6-atom Ti nucleus on a Ru(0001) substrate, minimum-energy surface-parallel geometry
functional: r2SCAN+rVV10
remark: the program warned about an electronic state
minimum intra-cluster Ti-Ti bond length: 3.10 Å
shortest interatomic distance to Ru in the surface: 2.19 Å
Bader net charge on the supported cluster (positive = electron-deficient): 5.55 e
ms of the cluster (Hirshfeld, net): 1.8 μB
cluster adhesion energy referenced to the unrelaxed gas-phase cluster in its supported shape (positive means bound): 25.95 eV